Simulation summary

HISS predicts that V_O with added H near the a-ZrO2/a-Al2O3 interface (5.4 Å into the a-ZrO2 from interface 1) (remark: one site in one model; the passivant doesn't stay bonded at the defect; includes a wider rearrangement of the stack; the same calculation in HSE06 missed its lab check) has a +3/+1 CTL referenced to the VBM of amorphous ZrO2 of 3.69 eV.